Formula, System, Theory, Remark, Reactive adsorption energy relative to the gas-phase molecule (negative = exothermic) [eV]
H2O2/Si(100)-(2×1) with NH2 and H on opposite ends of each dimer and every NH2 on the same side of the row, "coverage 0.85 per nm², reacted: split into OH2 (unbound) and O (on Si), 1 O-O and 1 O-H bonds opened and 1 O-H bond formed", r²SCAN+rVV10, not checked against measurements; other products may be lower, -5.99
"trisilylamine adsorbed on bare Si0.5Ge0.5(100), with buckled dimers (p(2×2))", "coverage 0.82 per nm², reacted: split into SiH3 (on Ge) and Si2NH6 (on Si), 1 Si-N bond opened", HSE06-D3//r²SCAN+rVV10, the same calculation in r2SCAN+rVV10 missed its lab check; one random arrangement of the alloy; other products may be lower, -2.35
HCHO adsorbed on Ru(0001) bearing a monolayer H overlayer in fcc hollows, "coverage 0.99 per nm², reacted: CH3O (with H from the surface, on Ru)", rev-vdW-DF2, not checked against measurements; other products may be lower, -1.10
AlMe2Cl adsorbed on bare wurtzite ZnO(10-10), "coverage 0.75 per nm², reacted: split into AlCH3Cl (on O and Zn) and CH3 (on Zn), 1 Al-C bond opened", RPBE-D3//r²SCAN+rVV10, "not checked against measurements; counts from the monomer, though the vapour can be largely dimers; other products may be lower", -3.25
"SiMe3Cl adsorbed on fluorinated monoclinic HfO2(001), with 7.6 bridging F per nm²", "coverage 0.95 per nm², reacted: split into SiC3H9 (on O) and Cl (on Hf), 1 Si-Cl bond opened", ωB97M-V//r²SCAN+rVV10, "not checked against measurements; one of several forms of this termination; the surface is metastable, as it has a lower form; other products may be lower", -1.61
"HNMe2 adsorbed on Co(0001), with a full layer of H in fcc hollows", "coverage 1.19 per nm², reacted: C2H8N (with H from the surface, unbound)", r²SCAN+rVV10, not checked against measurements; other products may be lower, -0.53
"acetylacetone (enol) adsorbed on hydroxylated monoclinic ZrO2(-111), with 4.5 bridging OH per nm²", "coverage 0.75 per nm², reacted: split into C5H7O2 (on Zr) and H (on O), 1 O-H bond opened", RPBE-D3//r²SCAN+rVV10, not checked against measurements; other products may be lower, -1.32
"Ta(NMe2)5 adsorbed on Ir(111), with a quarter layer of O in fcc hollows (2×2)", "coverage 0.98 per nm², reacted: split into TaC10H28N5 (on Ir and O) and 2 × H (on Ir), 3 C-H bonds opened and 1 N-H bond formed", rev-vdW-DF2, not checked against measurements; other products may be lower, -2.34
MoCl5 on the clean bixbyite Y2O3(111) surface, "coverage 0.52 per nm², reacted: split into MoCl4 (on O and Y) and Cl (on Y), 1 Mo-Cl bond opened", rev-vdW-DF2//r²SCAN+rVV10, not checked against measurements; other products may be lower, -4.11
acetylacetone (enol) adsorbed on amorphous SiO2 with 2.1 OSiMe3 and 2.1 OH per nm², "coverage 0.69 per nm², reacted: C6H11O2 (with CH3 from the surface, on Si)", rev-vdW-DF2//r²SCAN+rVV10, "not checked against measurements; one small patch, and a learned potential made the glass; the surface is metastable, as it has a lower form; other products may be lower", -0.94
"SiCl4/β-Si3N4(0001) adsorption system, bare surface", "coverage 0.67 per nm², reacted: split into SiCl3 (on N and Si) and Cl (on Si), 1 Si-Cl bond opened", RPBE-D3//r²SCAN+rVV10, "not checked against measurements; the surface is metastable, as it has a lower form; other products may be lower", -2.81
"SiMe3Cl adsorbed on bare θ-TaN(0001), ending in Ta", "coverage 1.12 per nm², reacted: split into SiC2H6 (on Ta), CH3 (on Ta) and Cl (on Ta), 1 Si-C and 1 Si-Cl bonds opened", vdW-DF2, "the same calculation in r2SCAN+rVV10 missed its lab check; the surface is metastable, as it has a lower form; other products may be lower", -1.87
hydroxylated α-Al2O3(0001) (15.3 bridging OH per nm²) with adsorbed CH2, "coverage 0.73 per nm², reacted: CH3 (with H from the surface, on O)", rev-vdW-DF2//r²SCAN+rVV10, not checked against measurements; other products may be lower, -4.06
AlMe2Cl on clean Mo(110), "coverage 0.89 per nm², reacted: split into AlC2H6 (on Mo) and Cl (on Mo), 1 Al-Cl bond opened", rev-vdW-DF2, "the same calculation in r2SCAN+rVV10 missed its lab check; counts from the monomer, though the vapour can be largely dimers; other products may be lower", -2.49
"adsorbed XeF2 on hydroxylated anatase-TiO2(001), 4.7 terminal OH/nm²", "coverage 0.78 per nm², reacted: split into Xe (unbound) and 2 × F (on Ti), 2 Xe-F bonds opened", RPBE-D3//r²SCAN+rVV10, not checked against measurements; the real surface's reconstruction is left out; other products may be lower, -1.67
adsorbed CH3CO2H on the bare (100) facet of MgO, "coverage 0.71 per nm², reacted: split into C2H3O2 (on Mg) and H (on O), 1 O-H bond opened", rev-vdW-DF2//r²SCAN+rVV10, other products may be lower, -1.35